Calculated properties

Calculations on the band of the O-H stretch of hydrogen-bonded OH bonded to Si (one mode per cell) at the reacting site after the step O-HfCl3* + NH3 → O-HfCl2(NH2)* + HCl (earlier: HfCl4 binds at O-H and loses Cl as HCl) on OH-terminated α-cristobalite SiO₂(101) with 4.9 single Si-OH groups per nm² (lateral cell size 1.6 nm²) with GGA-PBEsol (remark: not checked against measurements; the product may have lower forms) yield an infrared intensity (per cell, field normal to the surface) of 410 km/mol.

Calculations on gaseous IrCp(CO)(PMe3)⁺ (doublet, cation of: carbonyl(cyclopentadienyl)(trimethylphosphine)iridium) with ωB97X-D3(BJ) yield a Hirshfeld spin population on the carbonyl ligand of 0.10 and a Hirshfeld spin population on the trimethylphosphine ligand of 0.07.

With DFT-LDA, we obtain for zinc blende GaN with Zn on 6.25% of the cation sites and compensating vacancies on 2.08% of the N sites (stress-free, one quasi-random Ga45Zn3N47 cell) (remark: not checked against measurements) a lattice constant a of 4.470 Å.

Calculations on the reaction CHOH* → CH* + OH* on Ru/Si-terminated CsCl-type RuSi(110) with harmonic transition-state theory on rev-vdW-DF2 (remark: this method missed its lab check on barriers) yield a log10 of the forward rate constant in s⁻¹ (200 °C) of 4.6, a log10 of the forward rate constant in s⁻¹ (300 °C) of 6.0, a log10 of the forward rate constant in s⁻¹ (400 °C) of 6.9 and a log10 of the backward rate constant in s⁻¹ (300 °C, per site at unit coverages) of 1.1.

With PBE0-D3(BJ)/SMD//B3LYP-D4 with no outer waters, we obtain for the aqueous conversion of [Ru(C5H10NO2S)(H2O)3]²⁺ (octahedral, doublet, ligand bound by 1 amine N, 1 carboxyl O and 1 thioether S) to [Ru(C5H11NO2S)(OH)(H2O)3]²⁺ (octahedral, doublet, ligand bound by 1 amine N and 1 thioether S, protonated at carboxyl O) (balanced by liquid water; ligand, in any protonation state: L-methioninate) (remark: not checked against measurements) a standard Gibbs energy change at 25 °C of 32.8 kJ/mol.

Calculations on N on O's site in amorphous InGaZnO4 (at an O site originally bonded to Ga at 1.88 Å, Ga at 1.96 Å, Zn at 2.08 Å, In at 2.28 Å) with r2SCAN meta-GGA (remark: a learned potential made the glass; not checked against measurements, and a related check on crystals missed; one site in one model) yield a transition level above valence band (+1/-1) of 0.92 eV.

With r2SCAN-D4/SMD//B3LYP-D4, we obtain for the aqueous reaction Hf(OH)₃-OSi(OH)₃ + F⁻ (Hf–O cleavage, Hf silicate cluster model) (3 additional explicit waters, etchant concentration 1 mol/L, via initial coordination of the entering group to the metal) (remark: this method missed its lab check; includes the metal's uptake of water; the metal may hold too few waters; forms with a further bridge, which can be much lower, were left out) a Gibbs energy of the reactant complex relative to the separated reactants (25 °C) of -30.4 kJ/mol, a Gibbs energy of the first transition state relative to the separated reactants (Hf-F forms, 25 °C) of -9.7 kJ/mol, a Gibbs energy of the first intermediate relative to the separated reactants (with the bond whole and a new group other than water on the metal, 25 °C) of -76.9 kJ/mol, a Gibbs energy of the second transition state relative to the separated reactants (2 H transfers, 25 °C) of -51.7 kJ/mol, a Gibbs energy of the second intermediate relative to the separated reactants (with the bond whole and a new group other than water on the metal, 25 °C) of -52.1 kJ/mol and a Gibbs energy of the third transition state relative to the separated reactants (Hf-O breaks, 25 °C) of -30.2 kJ/mol.

With HISS, we obtain for a Si dangling bond back-bonded to three Si atoms near the HfSiO₄/Si(001) interface (0.5 Å into the Si from interface 2, the lower (001) face of Si against HfSiO4, total charge 0, reaction: Si• + H2 → Si-H + H) (remark: one path at one site in one model; the released atom ends up bonded, not free; an end point may not be fully relaxed; the same calculation in HSE06 missed its lab check) an energy of the initial state relative to the neutral dangling bond alone and H2 in the gas of 0.10 eV and a reaction energy from separated reactants to separated products of 1.01 eV.

With B2GP-PLYP-D3(BJ)//ωB97X-D3(BJ), we obtain for the gas-phase dissociative ionization e⁻ + TiF2(NMe2) → TiF(NMe2)⁺ + F + 2 e⁻ (remark: not checked against measurements) a thermochemical threshold energy at 0 K of 13.04 eV.

Calculations on the reaction Ga* + 3 CH3OH(g) → Ga vacancy holding 3 H + Ga(OCH3)3(g) at a top Ga atom (originally bonded to 3 O) on clean β-Ga₂O₃(010) (lateral cell area of 1.37 nm²) with HSE06-D3(BJ)//r2SCAN+rVV10 (remark: r2SCAN+rVV10 missed its lab check on which materials etch; the surface is metastable, as it has a lower form) yield an overall reaction energy per atom removed of -1.86 eV.

Calculations on interstitial Cl in amorphous In-Ga-Zn oxide (In:Ga:Zn = 3:2:1) (at a site where it rests at charge -1 as a chloride ion, with Cl bonded to Ga at 2.33 Å, In at 2.79 Å, Fermi level at the conduction band minimum, against ½Cl2) with HSE06 hybrid DFT (remark: a learned potential made the glass; not checked against measurements; one site in one model) yield a formation energy (charge -1) of -1.08 eV.

Calculations on the recoil ejection of Se from the surface of single WSe₂ sheet (selenium at the very top of the slab, attached through 3 Se–W bonds, recoiling perpendicularly outward, 0 K, 1.51 nm² cell) with PBEsol on r2SCAN geometries (remark: not checked against measurements) yield a frozen-atom removal energy (to take neutral Se far away with every atom frozen) of 6.37 eV.

With r2SCAN on HSE06 geometries, we obtain for the Cuᵢ defect in alpha-alumina (space group R3̄c) (charge +3, spin 1, about S6 symmetry, nucleus: Al with 6 O at 1.80 to 1.98 Å, 2.28 Å from the atom with the most spin, mean of 2 alike) (remark: the isotropic part lacks core polarization) an isotropic ²⁷Al hyperfine coupling a of -4.71 MHz and an axial ²⁷Al hyperfine coupling b (A∥ = a + 2b) of 0.66 MHz.

With transition-state theory on r2SCAN+rVV10, we obtain for the reaction Ru(tmm)(CO)3 → Ru(CO)3* + tmm* (Ru(tmm)(CO)3 = tricarbonyl(trimethylenemethane)ruthenium) at a full inhibitor layer of benzenethiol (bound by PhSH → C6H5S* + ½ H2; 5.4 per nm²), less one molecule per cell, on bare Cu(111) (1.48 nm² cell, gas at 10 Pa) (remark: not checked against measurements; a lower path may exist; from a constrained structure, not a true saddle; includes a rearrangement of the surface; the final products' energy is unknown; the inhibitors move aside, over an unknown barrier; the top may be a constrained point on the way into the layer; with estimated vibrations) a log10 of the net rate per site in s⁻¹, ignoring competing reactions (150 °C) of -45.1, a log10 of the net rate per site in s⁻¹, ignoring competing reactions (250 °C) of -36.6 and a log10 of the net rate per site in s⁻¹, ignoring competing reactions (350 °C) of -30.8.

Calculations on the second transition state in the aqueous cleavage of the B-O bond of B(OH)2-OPO(OH)2 (a cluster model of borophosphosilicate glass) by water (3 further explicit waters, in pure water, associative path; at this point: H transfer) with B3LYP-D4/C-PCM yield a B-O distance (bond to the leaving group) of 1.512 Å and a magnitude of the imaginary frequency of 418 cm-1.

With HISS, we obtain for O-vacancy defect in a-In-Ga-Zn-O of metal composition In:Ga:Zn = 1:4:1 (atomic) (averaged over sites, E_F = CBM, ½O₂ reference) (remark: a learned potential made the glass; not checked against measurements) a formation energy (charge +2) of 5.12 eV.

With r2SCAN+rVV10, we obtain for vacancy-compensated Pb-doped Pca2₁ Hf₀.₅Zr₀.₅O₂, Pb on 3.12% of cation sites and vacancies on 1.56% of O sites (unstressed, one Zr₁₆Hf₁₅PbO₆₃ SQS, uniform polarization inversion, SA-type oxygen displacement across the cation planes, Pbcm structure on the path) (remark: not checked against measurements) a switching barrier of 140.9 meV per formula unit, an energy of the reversed state relative to the start, with the dopants left in place of 1.1 meV per formula unit and a spontaneous polarization (half the charge switched along c) of 65.4 μC/cm².

With RPBE//r2SCAN+rVV10, we obtain for the etch step HF(g) → F (on 1 Hf) + H (on 1 O) (HF splitting its H-F bond, starting over Hf and O) on fluorinated monoclinic HfO2(001), with 7.6 bridging F per nm² (lateral cell area of 1.06 nm²) (remark: not checked against measurements; the surface is metastable, as it has a lower form) a reaction energy (from the separated reactants to the product) of -0.98 eV.

Calculations on orthorhombic titanium disilicide (TiSi₂) (space group Fddd) (C54 structure, axes b < a < c, in biaxial tension in (100), equal strains in the plane, free along its normal) with r2SCAN meta-GGA yield a mean in-plane true stress (at 0.8% biaxial strain) of 3.58 GPa, a mean in-plane true stress (at 2% biaxial strain) of 8.37 GPa, a mean in-plane true stress (at 4% biaxial strain) of 14.9 GPa, a mean in-plane true stress (at 6% biaxial strain) of 19.9 GPa and a mean in-plane true stress (at 8% biaxial strain) of 23.5 GPa.

Calculations on the reaction cyclo[C(CHC)CCCHCHCH]* + O* → cyclo[C(CC)CCCHCHCH]* + OH* on Mo(321) with optB88-vdW//rev-vdW-DF2 (remark: not checked against measurements) yield a reaction energy (each species adsorbed separately) of 0.58 eV.

Calculations on a Zn atom (bonded to 4 O; 3.33 Å from the defect) at interstitial H (charge -1; as H on metal; nearest metals Zn at 1.7 Å, Zn at 1.8 Å, Zn at 2.6 Å, Zn at 3.3 Å and Zn at 3.3 Å) in a-Ga-Zn-O (cation ratio Ga:Zn = 1:5) with HSE06 on r2SCAN geometries (remark: such values missed their lab check; a learned potential made the glass; usually not the lowest form at this charge) yield a quadrupole coupling C_Q of ⁶⁷Zn of -20.4 MHz.

With harmonic transition-state theory on rev-vdW-DF2, we obtain for H atom transfer from adsorbed CH₃CH(CH₃)CH₃ to the Si-terminated (112) surface of tetragonal WSi₂, leaving CH₃C(CH₃)CH₃* (remark: this method missed its lab check on barriers) a log10 of the forward rate constant in s⁻¹ (200 °C) of -0.9, a log10 of the forward rate constant in s⁻¹ (300 °C) of 1.3, a log10 of the forward rate constant in s⁻¹ (400 °C) of 2.9, a log10 of the backward rate constant in s⁻¹ (300 °C, per site at unit coverages) of -5.6 and a log10 of the reaction probability per collision from the gas (300 °C) of -10.7.

With LAK on r2SCAN geometries, we obtain for an In atom (bonded to 4 O and 1 H; to 5 O without the defect; 1.99 Å from the defect) at an O vacancy holding one H (charge +1; as H on metal; the missing O was bonded to 3 In and 1 Zn; nearest metals In at 2.1 Å, In at 2.2 Å, Zn at 2.4 Å, In at 2.8 Å and In at 3.4 Å) in a-In–Ga–Zn–O with cation ratio In:Ga:Zn = 10:1:1 (remark: such values missed their lab check, which had only other elements; a learned potential made the glass) a quadrupole coupling C_Q of ¹¹⁵In of 158 MHz.

Calculations on an O atom (bonded to 2 In and 1 Zn; 2.43 Å from the defect) at an O vacancy holding one H (charge -1; as H on metal; the missing O was bonded to 2 In, 1 Ga and 1 Zn; nearest metals In at 2.0 Å, Zn at 2.0 Å, Ga at 2.5 Å, In at 2.6 Å and Zn at 3.1 Å) in amorphous In-Ga-Zn oxide (In:Ga:Zn = 1:3:6) with r2SCAN meta-GGA (remark: not checked against measurements; a learned potential made the glass; the structure isn't a minimum in HSE06; metals trap two of the electrons, and in HSE06 such forms are almost never as stable as charge +1; includes a lasting rearrangement of the glass; without the cell's charged background, about 0.2 eV higher per unit of positive charge; with the core hole its sign may differ) yield an initial-state O 1s binding-energy shift (relative to its element's mean in the defect-free film) of -0.61 eV and an initial-state O 1s binding-energy shift (relative to the same atom without the defect) of -0.27 eV.